Computed values

Compound, System, Functional, Remark, Energy of the transition state with respect to the separated reactants [eV]
hydroxylated monoclinic HfO2(-111) surface with 2.3 terminal and 2.3 bridging OH groups per nm², "reaction aniline → NHPh* + H* (by N-H scission), 1.31 nm² cell", ωB97M-V//r²SCAN+rVV10, r2SCAN+rVV10 missed its lab check on barriers; the reference surface relaxed to a lower form; the surface rearranged as it relaxed, -0.68